Compound, Space group, Case, measured, Method, Result
In3BiTe6, "P2_1/m, no. 11", -, -, r2SCAN, volume 38.0 Å³ per atom
CuZnCoFeS4, P-4m2, -, -, r2SCAN+rVV10, site magnetic moment (max.) 2.91 μB; magnetization 0.00 T; absolute spin polarisation at the Fermi level 0.00 %; energy gain of the FM state over the most stable alternative spin configuration -334 meV per magnetic atom
Rb2CsAs, "Fm-3m, no. 225", (100) surface plane, -, r2SCAN, E_vac − EF 1.69 eV
AuSrAs, "P6_3/mmc, no. 194", (11-23) surface plane, -, r2SCAN, specific surface energy 0.77 J/m²
CuNiV2, "P2_1/m, no. 11", -, -, r2SCAN, formation enthalpy -0.11 eV atom⁻¹
Sn3TiO5, "P-1, no. 2", -, -, r2SCAN+rVV10, calculated direct gap Eg^dir 0.88 eV
CrRh3O6, P21/c, -, -, r2SCAN+U, formation enthalpy -1.33 eV atom⁻¹
K3SnOF5, P21, (10-1) surface, -, r2SCAN, IP 4.51 eV
CuSrLiO2, "C2/c, no. 15", -, -, r2SCAN, net spin moment 0.00 Bohr magnetons per atom
Cd4CuO5, "C2/c, no. 15", -, -, r2SCAN+U, bulk modulus 148 GPa
Bi8Sm13Na19O40, "P1, no. 1", -, -, r2SCAN+rVV10, formation enthalpy -2.43 eV atom⁻¹
TaMgO, "Cm, no. 8", -, -, r2SCAN, mass density 9.94 g/cc; formation energy ΔEcp relative to the most competing phases 49 meV atom⁻¹; cohesive energy 6.11 eV atom⁻¹; DOS at EF 0.37 per eV per atom
IrPtBr7, "P-1, no. 2", -, -, r2SCAN+rVV10, volume 27.1 Å³ per atom
Al2AgLiS4, "Pc, no. 7", -, -, r2SCANh, formation enthalpy -1.23 eV atom⁻¹
SnCuP, "P3m1, no. 156", -, -, r2SCAN+rVV10, volume 20.7 Å³ per atom
hexagonal HfB2, -, -, "density 11.2 g/cm³ (AlB2 type, X-ray density), cohesive energy 494 kcal/mol, or 7.14 eV per atom (derived from the formation enthalpy)", r2SCAN, mass density 11.21 g/cc; cohesive energy 7.32 eV atom⁻¹; DOS at EF 0.088 per eV per atom
Cd3Pt(OH)6F2, C2/m, -, -, derived from G0W0 from HSE06, G0W0 correction to the HSE06 band gap 1.63 eV
ScZnO, "P3, no. 143", -, -, r2SCAN, mass density 4.99 g/cc; formation energy ΔEcp relative to the most competing phases 100 meV atom⁻¹; cohesive energy 4.98 eV atom⁻¹; DOS at EF 0.25 per eV per atom
GaBAs2, "I-42d, no. 122", -, -, AFQMC on cohesion (against r2SCAN), cohesive energy correction ΔE_coh from AFQMC 0.03 eV atom⁻¹
Al2Zn2PN5, "P1, no. 1", -, -, r2SCAN+rVV10, mass density 4.58 g/cc; formation energy ΔEcp relative to the most competing phases -20 meV atom⁻¹; cohesive energy 4.89 eV atom⁻¹
Zn4As2Se, "P4/mmm, no. 123", -, -, r2SCAN+rVV10, mass density 4.78 g/cc; formation energy ΔEcp relative to the most competing phases 234 meV atom⁻¹; cohesive energy 2.37 eV atom⁻¹
Ca5P3, "P6_3/mcm, no. 193", (0001) surface plane, -, r2SCAN+rVV10, specific surface energy 0.80 J/m²
CuPtS2, P-4m2, -, -, r2SCAN+rVV10, volume 17.7 Å³ per atom
Ba2LiBrO6, "P-3m1, no. 164", -, -, r2SCAN, mass density 5.54 g/cc; cohesive energy 3.95 eV atom⁻¹